Simulation summary

Compound  Space group  Method  Result
Dy(IO3)3·2H2O  P-1  r2SCAN+rVV10  electron mass within layers 2.0 m_e; electron density of states mass 2.2 m_e; effective density of conduction states at 300 K 8.2e+19 per cm³; distance to the next conduction band 0.23 eV; hole mass 6.7 m_e; hole mass within layers 5.5 m_e
MnNp2Cl8  C2/m  r2SCAN+U+rVV10  electron mass within layers 24 m_e; electron density of states mass 23 m_e; effective density of conduction states at 300 K 2.7e+21 per cm³; distance to the next conduction band of its spin 0.00 eV; hole mass 8.3 m_e; hole mass within layers 5.5 m_e
AlS  C2/m  r2SCAN+rVV10  electron mass within layers 0.50 m_e; electron density of states mass 1.1 m_e; effective density of conduction states at 300 K 3e+19 per cm³; distance to the next conduction band 1.33 eV; hole mass 0.64 m_e; hole mass within layers 0.45 m_e
SrPbI4  P2/m  r2SCAN+rVV10  electron mass within layers 0.41 m_e; electron density of states mass 1.2 m_e; effective density of conduction states at 300 K 3.4e+19 per cm³; distance to the next conduction band 0.53 eV; hole mass 1.2 m_e; hole mass within layers 1.1 m_e
KNb2Cl11  P-1  r2SCAN+rVV10  electron mass within layers 1.5 m_e; electron density of states mass 2.8 m_e; effective density of conduction states at 300 K 1.2e+20 per cm³; distance to the next conduction band 0.01 eV; hole mass 5.0 m_e; hole mass within layers 3.4 m_e
TiCl3  C2/m  r2SCAN+U+rVV10  electron mass within layers 12 m_e; electron density of states mass 13 m_e; effective density of conduction states at 300 K 1.2e+21 per cm³; distance to the next conduction band of its spin 0.00 eV; hole mass 11 m_e; hole mass within layers 10 m_e
stibioclaudetite (SbAsO3)  -  r2SCAN+rVV10  electron mass within layers 1.1 m_e; electron density of states mass 1.6 m_e; effective density of conduction states at 300 K 5.3e+19 per cm³; distance to the next conduction band 0.08 eV; hole mass 3.4 m_e; hole mass within layers 4.7 m_e
Bi5Nb3O15  Pnc2  r2SCAN+rVV10  electron mass within layers 0.59 m_e; electron density of states mass 1.6 m_e; effective density of conduction states at 300 K 5e+19 per cm³; distance to the next conduction band 0.00 eV; hole mass 6.8 m_e; hole mass within layers 4.6 m_e
Cu3(TeO3)2I2  C2/m  r2SCAN+rVV10  electron mass within layers 1.2 m_e; electron density of states mass 1.5 m_e; effective density of conduction states at 300 K 4.8e+19 per cm³; distance to the next conduction band of its spin 0.08 eV; hole mass 2.7 m_e; hole mass within layers 2.0 m_e
NbSe2Cl2  P-1  r2SCAN+rVV10  electron mass within layers 1.2 m_e; electron density of states mass 3.9 m_e; effective density of conduction states at 300 K 2e+20 per cm³; distance to the next conduction band 0.63 eV; hole mass 2.6 m_e; hole mass within layers 4.3 m_e
hafnium trisulfide (HfS3)  Cmcm  r2SCAN+rVV10  electron mass within layers 0.45 m_e; electron density of states mass 1.0 m_e; effective density of conduction states at 300 K 2.7e+19 per cm³; distance to the next conduction band 0.65 eV; hole mass 1.3 m_e; hole mass within layers 0.93 m_e
YPSe4  P21/c  r2SCAN+rVV10  electron mass within layers 0.81 m_e; electron density of states mass 0.84 m_e; effective density of conduction states at 300 K 1.9e+19 per cm³; distance to the next conduction band 0.27 eV; hole mass 1.5 m_e; hole mass within layers 1.1 m_e